First-principles data

Task: estimate the r²SCAN result for CaCd2Ge2 in I4/mmm.
Answer: net moment 0.00 μB/atom

Q: What does r²SCAN give for zinc-blende BeSe in F-43m?
A: The net moment is 0.00 μB/atom.

Task: estimate the r²SCAN result for ScTiH4 in P4/mmm.
Answer: net moment 0.00 μB/atom

Q: What does r²SCAN give for normal spinel Mg2TiO4 in Fd-3m?
A: The net moment is 0.00 μB/atom.

Q: What does PBEsol give for YNbCo2Ge2Si2 in Immm?
A: The net moment is 0.00 μB/atom.

Task: estimate the HSE06 result for SbPO4 in Cm.
Answer: net moment 0.00 μB/atom

Task: estimate the PBE result for LaMgRhIn4 in P4/mmm.
Answer: net moment 0.00 μB/atom

Q: What does r²SCAN give for Fe3AlC in R-3m?
A: The net moment is 0.00 μB/atom.

Task: estimate the r2SCAN+rVV10 result for Cs2AgGeBr2Cl4 in I4/mmm.
Answer: net moment 0.00 μB/atom

Q: What does r2SCAN+rVV10 give for NaBaV3O9 in P-6c2?
A: The net moment is 0.00 μB/atom.

Task: estimate the r²SCAN result for CaCu2Si in P63/mmc.
Answer: net moment 0.00 μB/atom

Q: What does r²SCAN give for Ga2SnS5 in Imm2?
A: The net moment is 0.00 μB/atom.

Q: What does PBEsol give for BaCdC4 in Fmmm?
A: The net moment is 0.00 μB/atom.

Task: estimate the r2SCAN+rVV10 result for In3SeBr3 in P2_1.
Answer: net moment 0.00 μB/atom

Q: What does r2SCAN+rVV10 give for CsHTe in P4/nmm?
A: The net moment is 0.00 μB/atom.

Q: What does r2SCAN+rVV10 give for YCuSi in P63/mmc?
A: The net moment is 0.00 μB/atom.